First-principles data

Compound; Case; Method; Shortest Pb-Cu distance from the solute [Å]; Bader charge of the Pb solute [e]; Voronoi volume of the Pb solute [Å³]
Pb in the symmetric tilt Σ3(111)/[1-10] GB of fcc Cu; solute at its minimum-energy site, area per solute 0.66 nm²; r2SCAN; 2.63; 0.12; 13.1